Calculated properties

compound; symmetry; case; method; remark; result
orthorhombic BaInAsO; Cmc21; gap: own, wavelength: 589, thickness: 500; r2SCAN with independent particles and r2SCAN's gap, where absorption reaches 1 per μm; by direct transitions alone, 0.66 eV above the indirect gap; photon energy at which the absorption coefficient reaches 1 μm⁻¹ 1.62 eV
tetragonal SrAl2Se4; I422; -; r2SCAN with independent particles and G0W0's gap, where absorption reaches 1 per μm; by direct transitions alone, 0.21 eV above the indirect gap; photon energy at which the absorption coefficient reaches 1 μm⁻¹ 4.91 eV
rhombohedral SrUO4; R-3m; -; r2SCAN with independent particles and r2SCAN's gap, where absorption reaches 1 per μm; by direct transitions alone, 0.32 eV above the indirect gap; photon energy at which the absorption coefficient reaches 1 μm⁻¹ 2.62 eV
orthorhombic CsAgO2; Cmcm; -; r2SCAN+rVV10 with independent particles and HSE06's gap, where absorption reaches 1 per μm; by direct transitions alone, 0.34 eV above the indirect gap; photon energy at which the absorption coefficient reaches 1 μm⁻¹ 3.11 eV
orthorhombic KLi2As; Pmmn; gap: HSE06, wavelength: 589, thickness: 500; PBE with independent particles and HSE06's gap, where absorption reaches 1 per μm; -; photon energy at which the absorption coefficient reaches 1 μm⁻¹ 1.47 eV
rhombohedral Na5MgSnSb; R3m; -; r2SCAN+rVV10 with independent particles and r2SCAN+rVV10's gap, where absorption reaches 1 per μm; by direct transitions alone, 0.49 eV above the indirect gap; photon energy at which the absorption coefficient reaches 1 μm⁻¹ 0.84 eV
rhombohedral CaSb2Br2; R-3m; -; r2SCAN with independent particles and rev-vdW-DF2's gap, where absorption reaches 1 per μm; -; photon energy at which the absorption coefficient reaches 1 μm⁻¹ 1.50 eV
monoclinic GaS; C2/m; gap: HSE06, wavelength: 589, thickness: 500; r2SCAN+rVV10 with independent particles and HSE06's gap, where absorption reaches 1 per μm; by direct transitions alone, 0.32 eV above the indirect gap; photon energy at which the absorption coefficient reaches 1 μm⁻¹ 3.02 eV
orthorhombic KAuHg2H2; Immm; -; r2SCAN+rVV10 with independent particles and r2SCAN+rVV10's gap, where absorption reaches 1 per μm; by direct transitions alone, 0.62 eV above the indirect gap; photon energy at which the absorption coefficient reaches 1 μm⁻¹ 1.31 eV
cubic Au2S; Pn-3m; -; an independent-particle absorption spectrum (r2SCAN, shifted to HSE06's gap); -; "photon energy at which the absorption coefficient reaches 1 μm⁻¹ 2.89 eV; independent-particle electronic dielectric constant 6.84; reciprocal dispersive power 9.7; polarization anisotropy of the absorption onset 0.00 eV; calculated absorption onset offset E_onset − Eg 0.00 eV"
triclinic Y6NiI10; P-1; -; r2SCAN+rVV10 with independent particles and HSE06's gap, where absorption reaches 1 per μm; by direct transitions alone, 0.13 eV above the indirect gap; photon energy at which the absorption coefficient reaches 1 μm⁻¹ 1.00 eV
triclinic PbBrCl3; P-1; gap: HSE06, wavelength: 589, thickness: 500; r2SCAN+rVV10 with independent particles and HSE06's gap, where absorption reaches 1 per μm; by direct transitions alone, 0.44 eV above the indirect gap; photon energy at which the absorption coefficient reaches 1 μm⁻¹ 3.60 eV
monoclinic Sr13Sn5Te18; Cm; gap: HSE06, wavelength: 589, thickness: 500; r2SCAN+rVV10 with independent particles and HSE06's gap, where absorption reaches 1 per μm; -; photon energy at which the absorption coefficient reaches 1 μm⁻¹ 1.48 eV
tetragonal LaZnPO; P4/nmm; -; r2SCAN with independent particles and r2SCAN's gap, where absorption reaches 1 per μm; -; photon energy at which the absorption coefficient reaches 1 μm⁻¹ 2.15 eV
CuPt-ordered GaAs0.5P0.5; -; -; r2SCAN with independent particles and HSE06's gap, where absorption reaches 1 per μm; -; photon energy at which the absorption coefficient reaches 1 μm⁻¹ 2.09 eV
monoclinic Na3Hg6Sn4F23; Cm; -; r2SCAN with independent particles and HSE06's gap, where absorption reaches 1 per μm; by direct transitions alone, 0.18 eV above the indirect gap; photon energy at which the absorption coefficient reaches 1 μm⁻¹ 3.62 eV
trigonal Sc2MoO6; P-31m; -; r2SCAN+rVV10 with independent particles and HSE06's gap, where absorption reaches 1 per μm; -; photon energy at which the absorption coefficient reaches 1 μm⁻¹ 3.03 eV
2H-MoS2; -; -; an independent-particle absorption spectrum (r2SCAN, shifted to HSE06's gap); by direct transitions alone, 0.76 eV above the indirect gap; photon energy at which the absorption coefficient reaches 1 μm⁻¹ 2.18 eV
CsRbBr6; P21/m; -; r2SCAN with independent particles and HSE06's gap, where absorption reaches 1 per μm; by direct transitions alone, 0.06 eV above the indirect gap; photon energy at which the absorption coefficient reaches 1 μm⁻¹ 3.37 eV
orthorhombic RbMoAsO6; Ima2; -; r2SCAN with independent particles and HSE06's gap, where absorption reaches 1 per μm; -; photon energy at which the absorption coefficient reaches 1 μm⁻¹ 3.57 eV
orthorhombic CsLuCdTe2Se; Cmcm; -; r2SCAN+rVV10 with independent particles and r2SCAN+rVV10's gap, where absorption reaches 1 per μm; -; photon energy at which the absorption coefficient reaches 1 μm⁻¹ 2.10 eV
Ca2ZnN2; I4/mmm; -; r2SCAN with independent particles and HSE06's gap, where absorption reaches 1 per μm; by direct transitions alone, 0.96 eV above the indirect gap; photon energy at which the absorption coefficient reaches 1 μm⁻¹ 2.61 eV
tetragonal Mg2CoH5; I4mm; -; r2SCAN with independent particles and r2SCAN's gap, where absorption reaches 1 per μm; by direct transitions alone, 1.40 eV above the indirect gap; photon energy at which the absorption coefficient reaches 1 μm⁻¹ 1.59 eV
CuAuS; Fd-3m; -; an independent-particle absorption spectrum (r2SCAN, shifted to HSE06's gap); -; "photon energy at which the absorption coefficient reaches 1 μm⁻¹ 2.66 eV; independent-particle electronic dielectric constant 6.30; polarization anisotropy of the absorption onset 0.00 eV; calculated absorption onset offset E_onset − Eg 0.00 eV"